* antipolar orthorhombic (Pbca) Hf0.5Zr0.5O2 with V on 6.25% of the cation sites and N on 3.12% of the anion sites, stress-free, one quasi-random Hf15Zr15V2O62N2 cell: r2SCAN+rVV10 effective coordination number of vanadium 3.0, mean bond length around V 1.807 Å, effective coordination number of hafnium 6.8, mean bond length around Hf 2.133 Å, effective coordination number of zirconium 6.8, mean bond length around Zr 2.145 Å
* monoclinic ZrO₂ of space group P21/c doped with V at a 12.5% cation-site fraction and N at a 6.25% anion-site fraction, stress-free, Zr₂₈V₄O₆₀N₄ SQS supercell, one configuration: r2SCAN+rVV10 effective coordination number of vanadium 4.0, mean bond length around V 1.809 Å, effective coordination number of zirconium 6.5, mean bond length around Zr 2.133 Å, effective coordination number of oxygen 3.2, mean bond length around O 2.106 Å
* V-doped polar orthorhombic (Pca2_1) ZrO₂ with V on 12.5% of the cation sites and compensating vacancies on 3.12% of the cation sites, stress-free, Zr₂₇V₄O₆₄ SQS supercell, one configuration: r2SCAN+rVV10 effective coordination number of vanadium 4.1, mean bond length around V 1.785 Å, effective coordination number of zirconium 6.3, mean bond length around Zr 2.127 Å, effective coordination number of oxygen 2.9, mean bond length around O 2.056 Å